| compound | space group | system | method | remark | result |
|---|---|---|---|---|---|
| amorphous indium gallium oxide with an atomic In:Ga ratio of 1:1 | - | O atom (bonded to 2 In and 1 Ga; 3.73 Å from the defect) at an O vacancy holding two H (charge +2; as one H on metal and a hydroxyl; the missing O was bonded to 2 In and 1 Ga; nearest metals Ga at 1.8 Å, In at 2.3 Å, In at 2.9 Å, In at 3.7 Å and Ga at 3.7 Å) | HSE06 on r²SCAN geometries | such values missed their lab check; a learned potential made the glass | C_Q(¹⁷O) 5.03 MHz |
| amorphous In-Ga oxide (In:Ga = 1:5) | - | O atom (bonded to 1 In and 2 Ga; 2.89 Å from the defect) at an O vacancy (charge 0; the missing O was bonded to 1 In and 2 Ga; nearest metals Ga at 1.4 Å, In at 2.0 Å, Ga at 2.7 Å, Ga at 2.9 Å and Ga at 3.3 Å) | HSE06 on r²SCAN geometries | such values missed their lab check; a learned potential made the glass | C_Q(¹⁷O) 5.22 MHz |
| N2H4 adsorbed on Ru(0001) already carrying 9.8 CO adsorbates per square nanometre | - | surface cell area 1.02 nm² | rev-vdW-DF2 | - | shortest N–Ru bond length between adsorbate and surface 2.21 angstrom; length of the N–H bond in the adsorbed state 1.03 angstrom; r(N–N) within the adsorbate 1.47 angstrom |
| a shorted capacitor of tetragonal (P4mm) PbZr0.5Ti0.5O3 (001) between Rh(001) electrodes | - | 17 cation planes thick, ending in (Zr,Ti)O2, ordered alloy, fcc Rh strained to fit the film, abrupt single-domain model, at the interface that the polarization points away from | r²SCAN+rVV10 | not checked against measurements; the electrode is strained by up to 6.0% | areal density of O(film)–Rh(electrode) contacts 12.6 per nm²; closest O(film)···Rh(electrode) contact 2.07 angstrom; average contact length d_avg from oxygen in the film to rhodium in the electrode 2.07 angstrom; areal density of Zr(film)–Rh(electrode) contacts 15.7 per nm²; closest Zr(film)···Rh(electrode) contact 2.68 angstrom; average contact length d_avg from zirconium in the film to rhodium in the electrode 3.21 angstrom |
| 2H-molybdenum diselenide | - | point defect Er(Mo) | HSE06 | - | nearest-neighbour Er–Se distance, charge state -3 2.68 angstrom; displacement of Er from the lattice site in charge state -3 0.01 angstrom |
| F⁻-mediated splitting of Si(OSiH3)F2-OSiH3 (SiO2 model cluster) at its Si–O bond under aqueous conditions | - | 1 extra explicit H2O, 1 M etchant, associative mechanism | PBE0-D3(BJ)/SMD//B3LYP-D4 | this method missed its lab check; the change with temperature is unreliable; with so few waters the barrier may be far off | log10 of the per-bond transition state theory rate in s⁻¹ at 80 °C in 1 M etchant 0.1 |
| HfSiO4 (hafnium silicate) | #141 | Al(Si)–H(i) pair, most stable geometry for each charge state | DD-r²SCAN | the supercell may bias an open shell's anisotropy; not checked against measurements | dΔE_f/dε for (001) in-plane biaxial strain (positive in tension), q = +1, εF = 0 at the VBM -87 meV/%; minimum ∂E_form/∂ε over orientations, uniaxial tension along [100] with lateral relaxation, charge state +1, Fermi level at Ev -47 meV/%; maximum strain derivative of the defect formation energy over orientations, uniaxial tension along [100], charge state +1, Fermi level at the VBM -35 meV/% |
| amorphous gallium zinc oxide with an atomic Ga:Zn ratio of 1:5 | - | O atom (bonded to 1 Ga and 3 Zn; 3.12 Å from the defect) at an O vacancy holding two H (charge 0; as two H on metals; the missing O was bonded to 4 Zn; nearest metals Zn at 1.6 Å, Zn at 2.1 Å, Zn at 2.1 Å, Zn at 2.7 Å and Zn at 3.5 Å) | r²SCAN | such values missed their lab check; a learned potential made the glass; includes a lasting rearrangement of the glass | C_Q(¹⁷O) -2.50 MHz; electric field gradient asymmetry parameter 0.68 |
| wurtzite ZnO | P63mc | Li on Zn's site next to Mg on Zn's site, charge 0, spin 1/2, about Cs symmetry, nucleus: Zn with 4 O at 1.94 to 2.01 Å, 2.01 Å from the atom with the most spin, mean of 2 alike | PBEsol on HSE06 geometries | another electronic state than HSE06's; the isotropic part lacks core polarization | isotropic part of the zinc-67 hyperfine coupling -9.99 MHz; axial hyperfine parameter b(⁶⁷Zn) (where A∥ = a + 2b) -1.77 MHz |
| sapphire (alumina) | - | point defect Ta(i), charge -1, spin 1, about C1 symmetry, nucleus: O with 3 Al at 1.86 to 1.94 Å and 1 Ta at 2.14 Å, 2.14 Å from the atom with the most spin | DD-PBE0 on HSE06 geometries | this charge is never the stable one; the ground state is unsure | isotropic ¹⁷O hyperfine constant A_iso -2.49 MHz; ¹⁷O anisotropic HFCC A_aniso (A∥ = A_iso + 2A_aniso) 3.09 MHz; ¹⁷O quadrupolar coupling constant CQ -1.31 MHz; Voronoi atomic spin population ρ 0.093 electrons |
| O adsorbed on clean Ag(100), coverage 24.1 nm⁻² | - | reaction H2O(g) → O(surface) + H2(g), 1.33 nm² surface cell | r²SCAN+rVV10 | this method missed its lab check; a rebuilt layer, which a real surface needn't reach; the slab may be too thin | coverage-averaged reaction energy, 0 → this coverage 1.99 eV |
| hydroxylated bixbyite In2O3(111), with 3.4 bridging OH per nm² | - | Ga atom (in C2H6GaO; bonded to O and C, and to 2 O of the surface) of the adsorbed product of the step O-GaEt2* + H2O → O-GaEt(OH)* + C2H6 (earlier: GaEt3 binds at O-H and loses Et as C2H6), coverage 0.56 per nm² | HSE06 ΔSCF on r²SCAN+rVV10 geometries | its lab check passed, but had no case like this; its calibration, in a metal, may not carry over; the product may have lower forms | Ga 2p3/2 binding energy (referenced to the vacuum level of the adsorbate-free surface, calibrated to one measured line) 1121.52 eV |
| rutile (titanium dioxide) | - | Al(Ti)–H(i) pair, charge -1, spin 1/2, about C1 symmetry, nucleus: O with 3 Ti at 1.87 to 2.03 Å, 2.03 Å from the atom with the most spin, the higher in isotropic coupling's size of 2 such | PBEsol on HSE06 geometries | - | isotropic ¹⁷O hyperfine constant A_iso 3.74 MHz; ¹⁷O anisotropic HFCC A_aniso (A∥ = A_iso + 2A_aniso) -1.71 MHz; ¹⁷O quadrupolar coupling constant CQ 0.99 MHz; Voronoi atomic spin population ρ 0.010 electrons |
| added fluorine atom in amorphous Ru80P20 | - | mean over sampled cells, zero-point vibrations neglected | r²SCAN | not checked against measurements; leaves out a cell with no converged saddle; for H in metallic glasses such barriers are mostly above the measured ones; a learned potential made the glass | overall activation barrier per atom for permeation from F2 in the gas phase 0.98 eV |
| the reaction Hf(NH3)Br2* → HfBr2* + NH3* on Hf/N-terminated HfN(100) | - | - | optB88-vdW//rev-vdW-DF2 | this method puts whole depositions too far uphill | ΔE of reaction with adsorbates at infinite separation -0.09 eV |
| wurtzite gallium nitride | - | O(N)–V(N) pair, net spin moment: 0 μB for charge +2, 1 μB for charge +1, metastable defect configuration for charge +2 | HISS | the pair isn't bound at some charges; such values missed their lab check | reorganisation energy λ for q = +2, starting at the q = +1 equilibrium geometry 0.85 eV; Huang–Rhys factor S for relaxation in charge state +2 from the geometry of charge state +1 27; effective phonon energy ħΩ in charge state +2, along the +2/+1 configuration coordinate 28 meV; reorganisation energy λ for q = +1, starting at the q = +2 equilibrium geometry 0.79 eV; Huang–Rhys factor S for relaxation in charge state +1 from the geometry of charge state +2 25; effective phonon energy ħΩ in charge state +1, along the +2/+1 configuration coordinate 28 meV |